* amorphous InGaZnO4 (cooled at 3 K/ps), O atom (bonded to 1 In, 1 Ga and 1 Zn; 3.40 Å from the defect) at interstitial H (charge -1; as H on metal; nearest metals Zn at 1.7 Å, Ga at 1.8 Å, Ga at 3.0 Å, Zn at 3.3 Å and Ga at 3.3 Å): HSE06 on r2SCAN geometries (remark: such values missed their lab check; a learned potential made the glass; usually not the lowest form at this charge; includes a lasting rearrangement of the glass) C_Q(¹⁷O) 5.67 MHz